At the DFT (r2SCAN) level, ThIrIn₅ (#123) shows a volumetric mass density of 9.91 g cm⁻³, a signed distance to the hull of all other phases (positive above) of -23 meV per atom, a cohesive energy (E_coh) of 4.03 eV atom⁻¹ and a density of states at the Fermi level of 0.53 per eV per atom.
At the r²SCAN+rVV10 level, InSiSe₃ (#148) shows a volumetric mass density of 5.05 g cm⁻³, a signed distance to the hull of all other phases (positive above) of -53 meV per atom and a cohesive energy (E_coh) of 3.73 eV atom⁻¹.
At the r²SCAN+rVV10 level, CaGe₂P₂ (#166) shows a volumetric mass density of 4.03 g cm⁻³, a signed distance to the hull of all other phases (positive above) of 88 meV per atom, a cohesive energy (E_coh) of 3.99 eV atom⁻¹ and a density of states at the Fermi level of 0.07 per eV per atom.
According to DFT (PBE), CsGaSn5 (I-4m2) has a volumetric mass density of 5.03 g cm⁻³, a signed distance to the hull of all other phases (positive above) of 53 meV per atom, a cohesive energy (E_coh) of 2.85 eV atom⁻¹ and a density of states at the Fermi level of 0.27 per eV per atom.
At the DFT (r2SCAN) level, Ag₂CuAsS₄ (#82) shows a volumetric mass density of 4.78 g cm⁻³, a signed distance to the hull of all other phases (positive above) of 13 meV per atom and a cohesive energy (E_coh) of 3.23 eV atom⁻¹.
According to r²SCAN+U, LiNi₂FeO₄ (#119) has a volumetric mass density of 5.69 g cm⁻³ and a signed distance to the hull of all other phases (positive above) of 29 meV per atom.
At the vdW-DF3-opt2 level, Sc₂CCl₂ (#166) shows a volumetric mass density of 3.23 g cm⁻³ and a signed distance to the hull of all other phases (positive above) of -82 meV per atom.
According to DFT (r2SCAN), KAlO₂ (#122) has a volumetric mass density of 2.84 g cm⁻³, a signed distance to the hull of all other phases (positive above) of -146 meV per atom and a cohesive energy (E_coh) of 5.34 eV atom⁻¹.
According to DFT (r2SCAN), Zn₂SiO₄ (#121) has a volumetric mass density of 4.31 g cm⁻³, a signed distance to the hull of all other phases (positive above) of 30 meV per atom and a cohesive energy (E_coh) of 4.94 eV atom⁻¹. Experiment gives Zn2SiO4 (willemite, R-3) a density of 4 g/cm³ (specific gravity of mineral).
At the DFT (PBEsol) level, Ca3WO6 (R3) shows a volumetric mass density of 5.05 g cm⁻³.
At the DFT (r2SCAN) level, Zr₂Cu (#140) shows a volumetric mass density of 7.16 g cm⁻³ and a density of states at the Fermi level of 1.253 per eV per atom.
According to r²SCAN+rVV10, Pb₃(CN₂)S₂ (#36) has a volumetric mass density of 7.07 g cm⁻³, a signed distance to the hull of all other phases (positive above) of 61 meV per atom and a cohesive energy (E_coh) of 4.38 eV atom⁻¹.
According to r²SCAN+rVV10, Li₅SbO₅ (#12) has a volumetric mass density of 3.73 g cm⁻³ and a cohesive energy (E_coh) of 4.36 eV atom⁻¹.
According to DFT (r2SCAN), MgTlBiH (#129) has a volumetric mass density of 8.40 g cm⁻³, a cohesive energy (E_coh) of 2.22 eV atom⁻¹ and a density of states at the Fermi level of 0.289 per eV per atom.
At the r²SCAN+rVV10 level, MgCdSi₂As₄ (#17) shows a volumetric mass density of 4.36 g cm⁻³, a signed distance to the hull of all other phases (positive above) of 0 meV per atom and a cohesive energy (E_coh) of 3.43 eV atom⁻¹.
According to r²SCAN+rVV10, CsCl3 (Pnma) has a volumetric mass density of 3.04 g cm⁻³ and a cohesive energy (E_coh) of 2.51 eV atom⁻¹.